compound  symmetry  case  functional  V/N [Å³/atom]
La2C2N4ClF  Pm  -  PET-MAD-S 1.6 (machine-learned potential)  15
Zn5Cd3S4Se4  P3m1  at 2 GPa  DFT-PBEsol  22
MoSi4C5  R3m  -1% biaxial strain in the (0001) plane  MACE-MPA-0 (machine-learned potential)  11
CsKCuBrCl6  P4/nmm  -  DFT (r2SCAN)  30